Computed values

When amorphous Ti90Bi10 oxide is calculated with r2SCAN+rVV10 (remark: a learned potential made the glass; this method failed its lab check; its conductivities tend to be low), the κAF at 100 K is 0.480 W/m-K, the κAF at 150 K is 0.717 W/m-K, the κAF at 200 K is 0.891 W/m-K, the κAF at 250 K is 1.01 W/m-K, the κAF at 400 K is 1.21 W/m-K and the κAF at 500 K is 1.28 W/m-K.

We ran r2SCAN+rVV10 on TaSiAlOx glass (Ta:Si:Al = 71:24:5) (remark: a learned potential made the glass; this method failed its lab check; its conductivities tend to be low) and found that its κAF at 600 K is 0.704 W/m-K.

We ran r2SCAN+rVV10 on C:H glass (9 at.% H, density 2.276 g/cm³) (remark: a learned potential made the glass; this method failed its lab check; its conductivities tend to be low) and found that its κAF at 600 K is 2.38 W/m-K.

We ran r2SCAN+rVV10 on GeSiSe glass (atomic ratio Ge:Si:Se = 30:30:40) (remark: a learned potential made the glass; this method failed its lab check; its conductivities tend to be low) and found that its κAF at 100 K is 0.180 W/m-K, its κAF at 150 K is 0.198 W/m-K, its κAF at 200 K is 0.207 W/m-K, its κAF at 250 K is 0.211 W/m-K, its κAF at 400 K is 0.217 W/m-K and its κAF at 500 K is 0.218 W/m-K.

When amorphous Zn78In14Sn8 oxide is calculated with r2SCAN+rVV10 (remark: a learned potential made the glass; this method failed its lab check; its conductivities tend to be low), the κAF at 600 K is 0.864 W/m-K.

We ran r2SCAN+rVV10 on Si-Zr-Al-Ca-O-N glass (cation ratio Si:Zr:Al:Ca = 67:17:9:7, N/(N+O) = 0.28) (remark: a learned potential made the glass; this method failed its lab check; its conductivities tend to be low) and found that its κAF at 100 K is 0.414 W/m-K, its κAF at 150 K is 0.595 W/m-K, its κAF at 200 K is 0.726 W/m-K, its κAF at 250 K is 0.822 W/m-K, its κAF at 400 K is 0.993 W/m-K and its κAF at 500 K is 1.05 W/m-K.

When Ga–Ge–Se glass (22 at.% Ga, 15 at.% Ge and 63 at.% Se) is calculated with r2SCAN+rVV10 (remark: a learned potential made the glass; this method failed its lab check; its conductivities tend to be low), the κAF at 600 K is 0.194 W/m-K.

We ran r2SCAN+rVV10 on ZrLaHfNbOx glass (Zr:La:Hf:Nb = 38:29:19:14) (remark: a learned potential made the glass; this method failed its lab check; its conductivities tend to be low) and found that its κAF at 100 K is 0.418 W/m-K, its κAF at 150 K is 0.578 W/m-K, its κAF at 200 K is 0.695 W/m-K, its κAF at 250 K is 0.777 W/m-K, its κAF at 400 K is 0.904 W/m-K and its κAF at 500 K is 0.943 W/m-K.

We ran r2SCAN+rVV10 on amorphous Si oxynitride with 50% N (remark: a learned potential made the glass; this method failed its lab check; its conductivities tend to be low) and found that its κAF at 100 K is 0.451 W/m-K, its κAF at 150 K is 0.700 W/m-K, its κAF at 200 K is 0.887 W/m-K, its κAF at 250 K is 1.03 W/m-K, its κAF at 400 K is 1.28 W/m-K and its κAF at 500 K is 1.37 W/m-K.

We ran r2SCAN+rVV10 on Si–N–O–H glass (30 at.% Si, 17 at.% N, 10 at.% O and 43 at.% H, density 2.040 g/cm³) (remark: a learned potential made the glass; this method failed its lab check; its conductivities tend to be low) and found that its κAF at 600 K is 0.720 W/m-K.

We ran r2SCAN+rVV10 on Si-Ca-O-N glass (cation ratio Si:Ca = 81:19, N/(N+O) = 0.14) (remark: a learned potential made the glass; this method failed its lab check; its conductivities tend to be low) and found that its κAF at 600 K is 1.05 W/m-K.

We ran r2SCAN+rVV10 on Ge–As–Se–S glass (50 at.% Ge, 17 at.% As, 24 at.% Se and 9 at.% S) (remark: a learned potential made the glass; this method failed its lab check; its conductivities tend to be low) and found that its κAF at 100 K is 0.198 W/m-K, its κAF at 150 K is 0.215 W/m-K, its κAF at 200 K is 0.223 W/m-K, its κAF at 250 K is 0.226 W/m-K, its κAF at 400 K is 0.230 W/m-K and its κAF at 500 K is 0.231 W/m-K.

We ran r2SCAN+rVV10 on amorphous Al74Y15Ti11 oxide (remark: a learned potential made the glass; this method failed its lab check; its conductivities tend to be low) and found that its κAF at 100 K is 0.507 W/m-K, its κAF at 150 K is 0.786 W/m-K, its κAF at 200 K is 1.00 W/m-K, its κAF at 250 K is 1.16 W/m-K, its κAF at 400 K is 1.43 W/m-K and its κAF at 500 K is 1.51 W/m-K.

We ran r2SCAN+rVV10 on Ge–Sb–Te glass (14 at.% Ge, 36 at.% Sb and 50 at.% Te) (remark: a learned potential made the glass; this method failed its lab check; its conductivities tend to be low) and found that its κAF at 600 K is 0.155 W/m-K.

We ran r2SCAN+rVV10 on Ge–Si–Te–Se glass (12 at.% Ge, 21 at.% Si, 38 at.% Te and 29 at.% Se) (remark: a learned potential made the glass; this method failed its lab check; its conductivities tend to be low) and found that its κAF at 600 K is 0.120 W/m-K.

When Ge–As–Se glass (20 at.% Ge, 46 at.% As and 34 at.% Se) is calculated with r2SCAN+rVV10 (remark: a learned potential made the glass; this method failed its lab check; its conductivities tend to be low), the κAF at 600 K is 0.162 W/m-K.

We ran r2SCAN+rVV10 on In–Ge–Sb–Te glass (15 at.% In, 23 at.% Ge, 24 at.% Sb and 38 at.% Te) (remark: a learned potential made the glass; this method failed its lab check; its conductivities tend to be low) and found that its κAF at 100 K is 0.153 W/m-K, its κAF at 150 K is 0.159 W/m-K, its κAF at 200 K is 0.161 W/m-K, its κAF at 250 K is 0.162 W/m-K, its κAF at 400 K is 0.164 W/m-K and its κAF at 500 K is 0.164 W/m-K.

We ran r2SCAN+rVV10 on amorphous In71Ga16Mg13 oxide (remark: a learned potential made the glass; this method failed its lab check; its conductivities tend to be low) and found that its κAF at 600 K is 0.897 W/m-K.

We ran r2SCAN+rVV10 on In-Ga-Sn-O glass (cation ratio In:Ga:Sn = 48:36:16) (remark: a learned potential made the glass; this method failed its lab check; its conductivities tend to be low) and found that its κAF at 600 K is 0.895 W/m-K.

When Si-Mg-O-N glass (cation ratio Si:Mg = 87:13, N/(N+O) = 0.58) is calculated with r2SCAN+rVV10 (remark: a learned potential made the glass; this method failed its lab check; its conductivities tend to be low), the κAF at 600 K is 1.50 W/m-K.

We ran r2SCAN+rVV10 on AlSiPOx glass (Al:Si:P = 56:30:14) (remark: a learned potential made the glass; the cells have voids; this method failed its lab check; its conductivities tend to be low) and found that its κAF at 600 K is 1.18 W/m-K.

When amorphous Ge49Sb15S36 is calculated with r2SCAN+rVV10 (remark: a learned potential made the glass; this method failed its lab check; its conductivities tend to be low), the κAF at 600 K is 0.228 W/m-K.

We ran r2SCAN+rVV10 on amorphous Ge38Sn5Se57 (remark: a learned potential made the glass; this method failed its lab check; its conductivities tend to be low) and found that its κAF at 600 K is 0.183 W/m-K.

When Ge–Te–Se glass (35 at.% Ge, 17 at.% Te and 48 at.% Se) is calculated with r2SCAN+rVV10 (remark: a learned potential made the glass; this method failed its lab check; its conductivities tend to be low), the κAF at 100 K is 0.137 W/m-K, the κAF at 150 K is 0.146 W/m-K, the κAF at 200 K is 0.150 W/m-K, the κAF at 250 K is 0.151 W/m-K, the κAF at 400 K is 0.154 W/m-K and the κAF at 500 K is 0.154 W/m-K.